DFT results

* clean Si(001)-2×1, with its top layer of Ge, reaction Te (adatom) + Ge (top layer) → Te (top layer) + Ge (adatom) (incorporation of an adatom), slab area 2.36 nm² per cell: r2SCAN+rVV10 (remark: includes a rearrangement of the surface) Hirshfeld charge of the Te atom (in the top layer) 0.09 e